First-principles data

Cu₅Mn₄F₁₈ (C2, monoclinic)
functional: r²SCAN
density ρ: 4.52 g/cm3
cohesive energy of the solid: 4.09 eV per atom